{"compound": "the reaction Ru(acac)(CO)* → Ru(acac)* + CO* on Ru(10-11)", "system": "acac: acetylacetonate", "method": "RPBE//rev-vdW-DF2", "activation barrier relative to the adsorbed reactant [eV]": 0.43}
{"compound": "MoH(CO)(a) → MoH(a) + CO(a) on the molybdenum (110) surface", "method": "r2SCAN+rVV10//rev-vdW-DF2", "remark": "the same calculation in rev-vdW-DF2 missed its lab check", "activation barrier relative to the adsorbed reactant [eV]": 0.68}
{"compound": "surface reaction CH₃CNHCH_ads → CH₃CNHC_ads + H_ads on single-crystal Rh(111)", "method": "r2SCAN+rVV10//rev-vdW-DF2", "remark": "the same calculation in rev-vdW-DF2 missed its lab check; the slab's lower magnetic state isn't used", "activation barrier relative to the adsorbed reactant [eV]": 0.74}